DFT results

monoclinic Lu1 S2 (C2/m) by HSE06 → hole conductivity effective mass (directional harmonic mean) 0.797 m₀, Hill shear modulus 36.65 GPa, Hill-averaged Young's modulus 95.15 GPa, Poisson's ratio (Voigt–Reuss–Hill average) 0.298, longitudinal wave speed cL in a polycrystal 4.579 km/s, transverse acoustic velocity vT in polycrystalline form 2.456 km/s
(1 1 0)-oriented orthorhombic K3 Nb1 Se2 Te2 surface (Fmm2), 12.1 Å thick film by PBEsol → surface energy 0.2 J/m²
(1 0 0)-oriented tetragonal Au2 In1 Zn2 surface (P4/mbm), 11.7 Å thick film by rev-vdW-DF2 (remark: doubtful: it includes the strain energy of another functional's geometry) → surface energy 0.9 J/m²
(11-20)-oriented rhombohedral B2 Ga3 N1 P4 surface (R3m), 5.2 Å thick film by HSE06 → calculated minimum direct band gap 0.629 eV
(1 0 0)-oriented tetragonal Nb5 Ta4 surface (I4/mmm), 4.9 Å thick film by HSE06 (remark: doubtful: it includes the strain energy of another functional's geometry) → surface energy 2.5 J/m²
trigonal C1 F2 Sc2 (P-3m1) by rVV10 (remark: without LO-TO splitting) → highest-frequency Γ mode without LO–TO splitting 634 cm^-1
(10-10)-oriented hexagonal Fe1 Mn1 Si1 surface (P-62m), 21.8 Å thick film by HSE06 (remark: doubtful: it includes the strain energy of another functional's geometry) → surface energy 1.9 J/m²
Hf3ZrN4O2 (Amm2) by r2SCAN (remark: doubtful) → hole conductivity effective mass (directional harmonic mean) 0.567 m₀
rhombohedral B1 Y1 (R-3m), neutral B vacancy, 28-atom supercell, B-rich conditions by r2SCAN+D3(BJ)-ATM → ΔEf 2.3 eV
orthorhombic Hf1 O10 Ti1 V4 (Amm2), N at the O position (next to 1 Hf and 2 V), 1 in every 30 substituted by HSE06 → cell parameter a 10.06 Å, b 3.755 Å, c lattice constant 9.965 Å, mean dopant-site bond length (CN = 3) 1.946 Å, per-atom volume change ΔV/V0 -0.158 %
(1 1 0)-oriented aluminum arsenide surface, 10.0 Å thick film by PBEsol → calculated band gap Eg 0.7 eV [experiment: bulk AlAs (F-43m): band gap 2.16 eV (298 K)]
(1 1 0)-oriented tetragonal Ag7 Cu1 surface (P4/mmm), 6.1 Å thick film by HSE06 (remark: doubtful) → electronic DOS in a window of about ±0.2 eV centered on the Fermi energy 0.282 states/eV per atom
tetragonal Pd1 Sn3 Sr1 (I4mm), Zr at the Sr position, 1 in every 5 substituted by r2SCAN+SOC → electronic DOS in a window of about ±0.4 eV centered on the Fermi energy 0.358 states/eV per atom
MnCr2TeO8 (Cmmm), (010) surface, 9.6 Å film by HSE06 (remark: not the ground state) → ionisation energy 7.6 eV
triclinic B4 Co5 Ni7 (P1) by PBEsol → net magnetic moment μ 0.4 μB per atom
Ti3Ta3C4Si2 (P-3m1), neutral N interstitial, 48-atom cell by BEEF-vdW → electronic DOS in a window of about ±0.4 eV centered on the Fermi energy 0.334 states/eV per atom